Computed values

HSE12s predicts that tetragonal Zr2Ni2Au(101) surface (P4/mbm) (10.4 Å thin film) (remark: doubtful: it includes the strain energy of another functional's geometry) has a surface energy σ of 2.01 J/m^2.

DFT (PBEsol) gives monoclinic RhPd4Pt4 (Cm) a N(E) within ~0.4 eV of EF of 1.637 states/eV per atom and an alloy formation enthalpy from the I4/mmm parent compounds RhPt8 and RhPd8 of -21.06 meV/atom.

r2SCAN meta-GGA gives a neutral Cr-on-Ir antisite defect (Cr_Ir) (site 3 of 4) in tetragonal Cr2Ir9Ni (P4/mmm) (48-atom cell, chemical potentials of the pure elements) (remark: doubtful) an E_f of 0.40 eV.

r2SCAN meta-GGA predicts that tetragonal Ga6Sn(101) surface (P4/nbm) (4.7 Å thin film) has a surface energy σ of 0.45 J/m^2.

r2SCAN meta-GGA predicts that a Pd substitutional on Ni (Pd_Ni) (site 2 of 4) in trigonal IrCo5Ni4 (P3m1) (x_Pd = 8.33%) has a N(E) within ~0.4 eV of EF of 0.893 states/eV per atom, a spin polarization ratio near the Fermi energy of -62.18 %, a M_tot per cell of 37.75 μ_B and a largest single-site spin moment (m_max) of 2.097 μ_B.

SG4 gives tetragonal Zn2OSe (I-42d) a calculated lowest direct band-gap energy E_dir of 0.529 eV.

EAM (force field) predicts that trigonal FeCo6Pd (P3m1) has an elastic stiffness c44 of 53.28 GPa, a νH of 0.358, an isotropic aggregate VP of 5.208 km/s, a polycrystalline shear wave velocity of 2.449 km/s and a Debye characteristic temperature from elastic data of 361.1 K.

DFT (PBEsol) gives monoclinic BeCdHgTe3 (Cm) a bulk modulus B of 46 GPa.

HSE06 hybrid DFT predicts that trigonal Ba2TiMnSe6 (P-3m1) has a N(E) within ~0.4 eV of EF of 0.200 states/eV per atom, a spin polarization ratio near the Fermi energy of 52.11 % and a largest single-site spin moment (m_max) of 3.530 μ_B.

r2SCAN meta-GGA gives the (110) surface of HfTiAg2 (P4mm) (7.1 Å film) an average nearest-neighbor distance ⟨dNN⟩ of 2.770 Å, a film thickness measured between the outermost atomic centers of 4.907 Å and a minimum atomic pair distance r_min of 2.643 Å.

DFT (PBEsol) gives the (100) surface of CuSbTe (Pnma) (12.8 Å film) an average nearest-neighbor distance ⟨dNN⟩ of 2.507 Å, a film thickness measured between the outermost atomic centers of 11.01 Å and a minimum atomic pair distance r_min of 2.478 Å.

r²SCAN+SOC predicts that hexagonal Ti2Ta(10-11) surface (P6/mmm) (6.8 Å thin film) (remark: doubtful: the cells may differ in a second way, such as a distortion that only some of them made, so their differences needn't come from the stated change) has a N(E) within ~0.2 eV of EF of 1.864 states/eV per atom.

r2SCAN meta-GGA predicts that Zn3HgS3Te (Amm2) has a conduction-band effective mass of 0.13 mₑ.

DFT (PBEsol) predicts that cubic PdNiIn2(110) surface (Fm-3m) (4.5 Å thin film) has a N(E) within ~0.2 eV of EF of 0.755 states/eV per atom.

PET-MAD-S 1.6 (machine-learned potential) gives Sc2GaSn3 (I41/amd) a lowest optical-branch frequency at the BZ center (negative for an imaginary mode) of 39.52 cm^-1.

r2SCAN meta-GGA gives cubic ordered W0.25Mo0.75(110) surface (Fm-3m) (8.9 Å thin film) an average nearest-neighbor distance ⟨dNN⟩ of 2.656 Å, a film thickness measured between the outermost atomic centers of 6.583 Å and a minimum atomic pair distance r_min of 2.629 Å.

HSE06 hybrid DFT predicts that cubic ZrIrCuAl (F-43m) (remark: doubtful: it includes the strain energy of another functional's geometry) has a formation energy per atom of -0.76 eV atom⁻¹.

vdW-DF-cx predicts that monoclinic Ti3Se4STe (Cm) (remark: doubtful: it includes the strain energy of another functional's geometry) has an alloy formation enthalpy from the P31m parent compounds Ti3S5Te and Ti3Se5Te of -1.003 meV/atom.

DFT (PBEsol) predicts that orthorhombic In2Al(010) surface (Fddd) (9.7 Å thin film) has a surface energy σ of 0.59 J/m^2.

DFT (PBEsol) gives rhombohedral ordered Sn0.5Ge0.5Se0.5Te0.5(010) surface (R3m) (10.4 Å thin film) a calculated E_gap of 0.33 eV.

SOGGA11 predicts that a vanadium substitutional on Al in D0c Pt3Al (substituted fraction x = 1/8) has a N(E) within ~0.4 eV of EF of 0.537 states/eV per atom.

r2SCAN meta-GGA gives a neutral vacancy on the In sublattice (V_In) in rhombohedral silver indium disulfide (R3m) (calculated in a cell of 28 atoms) a calculated largest gap near EF of 1.254 eV and a calculated E_LUMO − E_HOMO of 0.000 eV. When undoped AgInS2 (phase not stated) is measured, the band gap is 1.9 eV.

r²SCAN+D3(BJ)-ATM gives Rb2VF2Cl4 (C2/m) a V/N of 24.7 Å^3/atom.

optB88-vdW gives the (110) surface of Ca2PtAu (P4/mmm) (12.4 Å film) a vacuum work function of 3.25 eV.